{"compound": "Zr4Ni2O", "space_group": "Fd-3m", "method": "r2SCAN meta-GGA", "formation energy [eV/atom]": -1.09}